formula  case  method  remark  initial-state Ga 1s binding energy relative to the average for gallium in the defect-free film [eV]  Ga 1s BE shift (initial state only, same atom, defective minus pristine) [eV]
non-crystalline In-Ga oxide of metal composition In:Ga = 1:2  Ga atom (bonded to 4 O; 2.90 Å from the defect) at an O vacancy holding two H (charge 0; as two H on metals; the missing O was bonded to 3 Ga; nearest metals Ga at 1.9 Å, Ga at 2.3 Å, Ga at 2.4 Å, Ga at 2.9 Å and Ga at 3.0 Å)  r²SCAN  not checked against measurements; a learned potential made the glass; with the core hole its sign may differ  -0.15  -0.07